Compound  Symmetry  System  Theory  Result
Ca4PdO6  R-3c  -1.2% biaxial strain in the (0001) plane  PBE  computed smallest valence-to-conduction band gap at the same k-point 1.775 eV
Ba2TiNbO6  P4/mmm  cell parameters taken from Sr2TiNbO6  PBE  electronic density of states near the Fermi level (within about 0.2 eV) 0.199 states/eV per atom
Mo3MnN4  P2/m  -  SevenNet-0 (machine-learned potential)  G_Hill 112.1 GPa; Hill-averaged Young's modulus 298.1 GPa
RuCo3N  C2  -  PET-OMat-S (machine-learned potential)  minimum optical phonon frequency ω_min at the Γ point (imaginary modes negative) -137.7 cm⁻¹
orthorhombic PbF2  -  (010)-plane biaxial strain: +0.5%  SevenNet-0 (machine-learned potential)  strain-induced change in total energy 0.163 meV atom⁻¹; average in-plane normal stress (+ tensile, − compressive) 0.303 GPa
InB3N4  P-6m2  -  rev-vdW-DF2  V/N 12.1 Å³/atom
Mo4Te3  R-3m  +1.6% biaxial strain in the (0001) plane, other dimensions held  PBE  mean nearest-neighbour distance 2.674 angstrom; shortest Te–X distance (X in the first shell) 2.717 angstrom; longest center-to-vertex distance in the Te coordination polyhedron 3.360 angstrom
ZnPb2O3  -  atomically thin sheet  r2SCAN+rVV10  valence band maximum below the vacuum level 4.38 eV